DFT results

[HSE] In₄AlPAs₄ (space group Imm2): cell volume per atom = 27 Å³ per atom
[r²SCAN] Hf₃Zn₂In (space group P4/mmm), +1% uniaxial strain along [001]: calculated band-gap energy = 0.0 eV
[WC] LuAuSi (space group P63/mmc), on the lattice of LaAuSi: density of states within about 0.2 eV of the Fermi energy = 0.456 states/eV per atom
[GGA-PBEsol] Ba₂SeS₂ (space group C2/m): effective mass of electrons = 0.39 mₑ
[PET-OMAD-S (machine-learned potential)] BaPbC₄N₄S₄ (space group C2): cell volume per atom = 20 Å³ per atom
[PET-MAD-S 1.6 (machine-learned potential)] GaSbAs₂ (space group R3̄m): cell volume per atom = 21 Å³ per atom
[r²SCAN] MnFe₂Ni (space group I4/mmm), +2% biaxial strain in the (001) plane (remark: doubtful: it relaxed to a cell whose proportions differ from the given one's by over 8%): density of states within about 0.2 eV of the Fermi energy = 0.764 states/eV per atom, average Fermi velocity = 3.604 10⁵ m/s, degree of spin polarisation around EF = -60.48 %, maximum atom-resolved spin moment = 3.572 Bohr magnetons, energy relative to the unstrained structure = 7.103 meV per atom, half-trace of the in-plane stress tensor (compression negative) = 4.457 GPa
[HSE] Ru2NiAl3 (space group P-3m1) (remark: without LO-TO splitting): highest Γ-point phonon frequency = 361 1/cm
[GGA-PBEsol] CaBe2PAs (space group I4mm): cell volume per atom = 16 Å³ per atom
[r2SCAN+rVV10] BaSr₃Bi₂O (space group Immm): cell volume per atom = 33 Å³ per atom
[r²SCAN] NbCo₃Al₂ (space group P4/mmm), at 5 GPa: lattice parameter a = 2.761 angstrom, c = 9.329 angstrom, crystal density = 7.558 g/cm^3, average distance from each atom to its closest neighbor = 2.456 angstrom, distance from niobium to the closest atom in its first coordination shell = 2.659 angstrom, longest Nb–X distance (X = first-shell neighbor) = 2.761 angstrom
[GGA-PBEsol] Al₂SSeTe (space group Cm) (remark: doubtful): static dielectric constant = 10